First-principles data

PBEsol predicts that the (010) surface of FeCo5 (Cmmm) (21.0 Å film) has a workfunction of 4.73 eV.